Computed values

At the PET-OMAD-S (machine-learned potential) level, cubic intermetallic Hf₂RuCu [#225] (ε_[110] = +1.6%, uniaxial) shows a lowest optical phonon at the zone centre (negative if imaginary) of 83.52 cm⁻¹.
At the r²SCAN level, BaZrSi2O7 [C2] shows a lowest optical phonon at the zone centre (negative if imaginary) of 37.72 cm⁻¹, a mean electronic relative permittivity of 3.307 and a long-wavelength refractive index (mean over directions) of 1.819.
According to GGA-PBEsol, rhombohedral strontium magnesium selenide (SrMgSe₂) [#160] has a lowest optical phonon at the zone centre (negative if imaginary) of 103.1 cm⁻¹, a mean electronic relative permittivity of 6.185, a long-wavelength refractive index (mean over directions) of 2.487 and a birefringence (extraordinary less ordinary index) of 0.108.
According to SG4, orthorhombic cadmium magnesium selenide (CdMg₃Se₄) [#25] has a lowest optical phonon at the zone centre (negative if imaginary) of 43.49 cm⁻¹, a mean electronic relative permittivity of 5.329 and a long-wavelength refractive index (mean over directions) of 2.308.